Calculated properties

## Mg4FePt5Pd4 in C2/m, close pair
PBEsol+DMFT results
largest lasting magnetic moment of any d shell in the paramagnetic regime: 2.764 Bohr magnetons
maximum short-time (τ = 0) d-shell moment: 2.890 Bohr magnetons

## ordered HfSnS2.5Se1.5 in No. 6, neutral Se vacancy (site 1 of 3), pure-element reservoirs, 24-atom supercell
optB86b-vdW results
remark: doubtful: it includes the strain energy of another functional's geometry
E_form: 1.37 eV

## CuAl2Se3I in Cm
rev-vdW-DF2 results
harmonic average of the effective mass of holes over crystal directions: 1.002 m_0

## PtPd2Al(101) in No. 140, 4.4-Å-thick slab
r2SCAN+SOC results
density of states within about 0.2 eV of the Fermi energy: 0.698 states/eV per atom

## ordered AlP0.8Sb0.2(010) in No. 8, 5.9-Å-thick slab
PET-OMat-S (machine-learned potential) results
E_surf: 0.79 J/m²

## Y3MoC3 in No. 63, neutral Y vacancy (site 1 of 2), 28-atom supercell
r²SCAN results
average nearest-neighbor outward relaxation at the defect site: 0.135 Å
greatest distance moved by any host atom: 0.198 Å

## Ca3Sn2PbHg3O6Cl6 in No. 8
HLE16 results
harmonic average of the effective mass of holes over crystal directions: 1.887 m_0

## CuAg3Nb4O12 in P1
SG4 results
CBM effective mass: 0.66 m_0

## PbTiO3(010) in No. 12, 7.6-Å-thick slab
HSE results
VBM depth below vacuum: 5.81 eV
measured: PbTiO3 (P4mm): ionisation energy 6.9 eV (valence band maximum relative to vacuum)

## ordered Hf0.25Zr0.5Ti0.25Se2 in No. 156, Se-site Te (site 7 of 8), substitution level 1/32
rVV10 results
substitutional energy: 0.87 eV

## ordered Mg0.2Cd0.6Hg0.2Se0.2Te0.8 in No. 8
r²SCAN results
volume per atom: 33.7 Å^3/atom

## Mg3CdZn2Te6 in No. 1, Te-site Sb (site 5 of 6), substitution level 1/24
DFT-LDA results
remark: doubtful: it includes the strain energy of another functional's geometry
substitutional energy: 2.10 eV

## EuIrPt in No. 74
WC results
remark: doubtful: it includes the strain energy of another functional's geometry
ΔE_mix vs. Fd-3m EuPt2 and Fd-3m EuIr2: 11.13 meV/atom

## La2BiS in No. 166
GGA-PBEsol results
volume per atom: 29.6 Å^3/atom

## ScSCl in No. 59, 2D slab, 3-layer stack
r2SCAN+D3(BJ) results
harmonic average of the effective mass of holes over crystal directions: 0.471 m_0

## ordered W0.5Mo0.5S2 in No. 187, S-site Bi (next to 3 Mo), substitution level 1/16
r2SCAN+D3(BJ) results
total spin magnetic moment of the cell: 0.974 Bohr magnetons
largest local spin magnetic moment μ_spin: 0.185 Bohr magnetons

## Tl2MnCl2Br4 in No. 139
HSE results
volume per atom: 30.1 Å^3/atom

## ordered In0.25Ga0.75P0.75As0.25 in No. 38, neutral H interstitial defect, pure-element reservoirs, 32-atom supercell
AM05 results
remark: doubtful: it includes the strain energy of another functional's geometry
E_form: 1.67 eV

## Fe2O3 in No. 167, Fe-site Co, substitution level 1/16
r²SCAN results
a-axis length: 4.921 Å
lattice constant c: 13.46 Å
mean distance between the dopant and its 6 nearest neighbours: 1.926 Å
relative variation of the volume per atom: 8.904 %

## HfPd5Cu2 in No. 12, neutral Cu vacancy, 32-atom supercell
HSE03 results
density of states within about 0.4 eV of the Fermi energy: 0.160 states/eV per atom

## Ba2Pd4SbBi3 in No. 21, Bi-site Ge (4-fold site), substitution level 1/9
r²SCAN results
substitutional energy: -0.08 eV

## Ti3V2C5, thin film exposing the (010) face, ≈8 Å thick, Ti → Zr substitution at the outermost Ti sites
HSE results
density of states within about 0.2 eV of the Fermi energy: 0.169 states/eV per atom

## FePt4Pd4 in No. 139
GGA-PBEsol results
net spin moment: 0.61 Bohr magnetons per atom

## Sr2MgZn in Fm-3m, (110) surface, 5.6 Å film
r²SCAN results
E_surf: 0.49 J/m²

## K2TaSnO6 in No. 225, neutral Sn-on-K antisite, 30-atom supercell
r²SCAN results
density of states within about 0.4 eV of the Fermi energy: 0.001 states/eV per atom

## perovskite ZnGeO3(100) in No. 62, 5.1-Å-thick slab
MS-B86bl results
electron affinity χ: 4.41 eV

## Cd2OS in No. 62, Cd-site Zn (4-fold site), substitution level 1/16
GGA-PBEsol results
substitutional energy: -0.67 eV

## La2Ti2O7 in C2/m, (110) surface, 5.8 Å film
HSE results
calculated electronic band gap: 5.07 eV
measured: bulk La2Ti2O7 (P21): optical gap 4.0 eV

## BaZrO3 in No. 140, Ba-site Ti, substitution level 1/6
GGA-PBEsol results
total spin magnetic moment of the cell: 1.998 Bohr magnetons
largest local spin magnetic moment μ_spin: 1.021 Bohr magnetons

## InGaS2 in P21/m, (010) surface, 11.0 Å film
DFT-LDA results
VBM depth below vacuum: 5.02 eV

## Pd5Au2Te in I4/mmm
PET-OMAD-S (machine-learned potential) results
formation energy per atom: -0.17 eV per atom

## CsMnVCl6(11-20) in No. 149, 9.5-Å-thick slab
r2SCAN+rVV10 results
electron affinity χ: 5.62 eV